K2In(HF2)Se2 in C2221 | r²SCAN+rVV10 | heat of formation: -1.8 eV/atom